DFT results

Calculations on wurtzite ZnSe with NEVPT2 yield a Co²⁺ ⁴A_2 → ⁴T_1(F) transition energy of 0.77 eV and a Co²⁺ ⁴A_2 → ⁴T_1(P) transition energy of 2.32 eV.
With NEVPT2, we obtain for half-Heusler LiCdP (F-43m) (ion: Co2+, site: Li) a Co²⁺ ⁴A_2 → ⁴T_1(F) transition energy of 0.92 eV and a Co²⁺ ⁴A_2 → ⁴T_1(P) transition energy of 2.38 eV.
With NEVPT2, we obtain for chalcopyrite-type ZnSiP2 a Co²⁺ ⁴A_2 → ⁴T_1(F) transition energy of 1.15 eV and a Co²⁺ ⁴A_2 → ⁴T_1(P) transition energy of 2.50 eV.